Calculated properties

Task: estimate the r2SCAN+D3(BJ) result for SnCl₂O₃S₂ (P3₁21).
Answer: density ρ 3.201 g/cm3, ⟨dNN⟩ 1.841 Å, a-axis lattice constant 6.604 Å, lattice parameter c 12.43 Å and average first-shell bond length around the Cl site 2.337 Å

Task: estimate the r2SCAN+D3(BJ) result for InB₃N₄ (Imm2).
Answer: density ρ 3.716 g/cm3, ⟨dNN⟩ 1.521 Å, a-axis lattice constant 2.681 Å, unit-cell parameter b 13.28 Å, lattice parameter c 5.102 Å and mean bond length between the In site and its 3 nearest neighbours 1.878 Å

Task: estimate the r2SCAN result for CaInCl₆ (Fm3̄m).
Answer: density ρ 2.147 g/cm3, ⟨dNN⟩ 2.532 Å, a-axis lattice constant 10.44 Å and mean bond length between the Cl site and its 2 nearest neighbours 2.610 Å

Q: What does HSE06 give for SrCaNI (P-6m2) (P3m1 order with 100% unlike pairs)?
A: The density ρ is 4.489 g/cm3 and the ⟨dNN⟩ is 2.769 Å.

Q: What does r2SCAN give for BaSrAl₄Se₄Te₄ (C222)?
A: The density ρ is 4.303 g/cm3, the ⟨dNN⟩ is 2.612 Å, the a-axis lattice constant is 6.517 Å, the unit-cell parameter b is 11.76 Å, the lattice parameter c is 11.67 Å and the mean bond length between the Sr site and its 8 nearest neighbours is 3.450 Å.

Q: What does PBEsol give for Sr₂RhFeGe₂ (P4̄m2)?
A: The density ρ is 5.937 g/cm3, the ⟨dNN⟩ is 2.673 Å, the a-axis lattice constant is 4.174 Å, the lattice parameter c is 7.692 Å and the mean bond length between the Ge site and its 4 nearest neighbours is 2.422 Å.

Q: What does PBEsol give for HgInAsS (R3m)?
A: The density ρ is 6.502 g/cm3, the ⟨dNN⟩ is 2.541 Å, the a-axis lattice constant is 4.252 Å, the lattice parameter c is 20.66 Å and the mean bond length between the Hg site and its 4 nearest neighbours is 2.617 Å.

Task: estimate the r2SCAN result for Mn₂V₂Se₃S₃ (Pm).
Answer: density ρ 4.691 g/cm3, ⟨dNN⟩ 2.428 Å, a-axis lattice constant 6.316 Å, unit-cell parameter b 3.604 Å, lattice parameter c 8.725 Å and conventional-cell β 103.8 degrees

Task: estimate the r2SCAN result for CdMg₃O₄ (R3̄m).
Answer: density ρ 5.067 g/cm3, ⟨dNN⟩ 2.141 Å, a-axis lattice constant 3.049 Å, lattice parameter c 30.45 Å and mean bond length between the Mg site and its 6 nearest neighbours 2.121 Å

Task: estimate the r2SCAN result for TaTi₇N₄ (P3m1).
Answer: density ρ 6.349 g/cm3, ⟨dNN⟩ 2.098 Å, a-axis lattice constant 3.002 Å, lattice parameter c 19.17 Å and mean bond length between the Ti site and its 3 nearest neighbours 2.092 Å

Q: What does PBEsol give for FePdB₂ (Imma) (ferromagnetic (100) planes stacked antiferromagnetically)?
A: The density ρ is 8.572 g/cm3 and the ⟨dNN⟩ is 1.989 Å.

Task: estimate the r2SCAN+D3(BJ) result for C₁₀H₆O₆ (C2/c) (1 GPa).
Answer: density ρ 1.816 g/cm3, ⟨dNN⟩ 1.172 Å and d_max from H to its first coordination shell 1.076 Å

Q: What does HSE06 give for SrTa₂As₂O₁₁ (Cm)?
A: The density ρ is 5.429 g/cm3, the ⟨dNN⟩ is 1.793 Å, the a-axis lattice constant is 9.231 Å, the unit-cell parameter b is 5.445 Å, the lattice parameter c is 9.891 Å and the conventional-cell β is 107.4 degrees.

Q: What does PBEsol give for CuMoF₆ (P3̄)?
A: The density ρ is 4.238 g/cm3, the ⟨dNN⟩ is 1.919 Å, the a-axis lattice constant is 5.303 Å and the lattice parameter c is 13.20 Å.

Task: estimate the r2SCAN result for Sc₅P₄Se (Immm).
Answer: density ρ 3.709 g/cm3, ⟨dNN⟩ 2.637 Å, a-axis lattice constant 3.779 Å, unit-cell parameter b 5.347 Å, lattice parameter c 18.95 Å and mean bond length between the P site and its 6 nearest neighbours 2.658 Å

Q: What does PBEsol give for WCo₁₂ (Im3̄)?
A: The density ρ is 10.21 g/cm3, the ⟨dNN⟩ is 2.384 Å, the a-axis lattice constant is 6.619 Å and the mean bond length between the Co site and its 11 nearest neighbours is 2.481 Å.

Q: What does PBEsol give for SnHgSeTe (I4̄m2)?
A: The density ρ is 8.173 g/cm3, the ⟨dNN⟩ is 2.905 Å, the a-axis lattice constant is 5.985 Å, the lattice parameter c is 11.93 Å and the mean bond length between the Hg site and its 6 nearest neighbours is 2.990 Å.

Q: What does r2SCAN give for CaLaGaSn (Amm2)?
A: The density ρ is 5.182 g/cm3, the ⟨dNN⟩ is 3.014 Å, the a-axis lattice constant is 4.357 Å, the unit-cell parameter b is 4.734 Å, the lattice parameter c is 11.42 Å and the mean bond length between the Sn site and its 2 nearest neighbours is 2.798 Å.

Task: estimate the HSE06 result for MgZnHg4S6 (Cm).
Answer: density ρ 6.171 g/cm3, ⟨dNN⟩ 2.446 Å, a-axis lattice constant 7.095 Å, unit-cell parameter b 12.28 Å, lattice parameter c 7.097 Å and conventional-cell β 109.4 degrees

Task: estimate the r2SCAN result for Ta₂RhPt (Cmmm).
Answer: density ρ 17.21 g/cm3, ⟨dNN⟩ 2.820 Å, a-axis lattice constant 5.641 Å, unit-cell parameter b 7.982 Å, lattice parameter c 2.827 Å and mean bond length between the Ta site and its 12 nearest neighbours 2.823 Å

Task: estimate the r2SCAN result for NiIn₂O₄ spinel (ferromagnetic (001) planes stacked antiferromagnetically).
Answer: density ρ 6.594 g/cm3 and ⟨dNN⟩ 2.055 Å

Q: What does r2SCAN give for In₂Ga₂Sb₃As (Pm)?
A: The density ρ is 5.530 g/cm3, the ⟨dNN⟩ is 2.611 Å, the a-axis lattice constant is 7.637 Å, the unit-cell parameter b is 4.412 Å, the lattice parameter c is 7.644 Å and the conventional-cell β is 109.4 degrees.

Q: What does r2SCAN give for BAlPSb (P4̄m2)?
A: The density ρ is 4.083 g/cm3, the ⟨dNN⟩ is 2.250 Å, the a-axis lattice constant is 3.741 Å, the lattice parameter c is 11.07 Å and the mean bond length between the B site and its 4 nearest neighbours is 2.213 Å.

Q: What does r2SCAN give for Fr₄ZnP₂ (R3̄m)?
A: The density ρ is 5.330 g/cm3, the ⟨dNN⟩ is 3.054 Å, the a-axis lattice constant is 6.294 Å, the lattice parameter c is 27.77 Å and the mean bond length between the Zn site and its 2 nearest neighbours is 2.202 Å.

Task: estimate the r2SCAN result for Ga₃Al₅Sb₇As (R3m).
Answer: density ρ 4.638 g/cm3, ⟨dNN⟩ 2.626 Å, a-axis lattice constant 4.318 Å, lattice parameter c 84.58 Å and mean bond length between the Sb site and its 4 nearest neighbours 2.656 Å

Task: estimate the r2SCAN result for Sr₃Ag₂Zn₂Sb₄ (P3̄m1).
Answer: density ρ 5.860 g/cm3, ⟨dNN⟩ 2.921 Å, a-axis lattice constant 4.689 Å, lattice parameter c 16.32 Å and average first-shell bond length around the Sb site 2.750 Å

Q: What does HSE06 give for BaSrCa₄P₂Bi₂ (I4mm)?
A: The density ρ is 3.889 g/cm3, the ⟨dNN⟩ is 2.922 Å, the a-axis lattice constant is 7.582 Å, the lattice parameter c is 12.85 Å and the mean bond length between the Bi site and its 4 nearest neighbours is 3.376 Å.

Q: What does r2SCAN+rVV10 give for As4SeS2 (R-3m)?
A: The density ρ is 4.837 g/cm3, the ⟨dNN⟩ is 2.544 Å, the a-axis lattice constant is 3.679 Å, the lattice parameter c is 38.91 Å and the average first-shell bond length around the As site is 2.595 Å.

Q: What does PBEsol give for GdNiIn₄Ge₂ (R3̄m)?
A: The density ρ is 7.758 g/cm3, the ⟨dNN⟩ is 2.710 Å, the a-axis lattice constant is 4.343 Å, the lattice parameter c is 32.25 Å and the average first-shell bond length around the In site is 2.865 Å.

Q: What does r2SCAN give for Ba3RuS6 (R-3c)?
A: The density ρ is 4.185 g/cm3, the ⟨dNN⟩ is 2.625 Å, the a-axis lattice constant is 11.07 Å, the lattice parameter c is 15.83 Å and the mean bond length between the Ba site and its 8 nearest neighbours is 3.172 Å.

Measurements on CdSnAs2 (chalcopyrite, I-42d) find a density of 5.72 g/cm³.
Task: estimate the r2SCAN result for CdSnAs2 (Amm2).
Answer: density ρ 5.508 g/cm3, ⟨dNN⟩ 2.606 Å, a-axis lattice constant 8.702 Å, unit-cell parameter b 8.619 Å, lattice parameter c 12.25 Å and mean bond length between the Sn site and its 4 nearest neighbours 2.668 Å

Task: estimate the r2SCAN result for La₃CuPbSe₇ (P6₃).
Answer: density ρ 6.365 g/cm3, ⟨dNN⟩ 2.626 Å, a-axis lattice constant 10.76 Å, lattice parameter c 6.455 Å and mean bond length between the Pb site and its 4 nearest neighbours 2.632 Å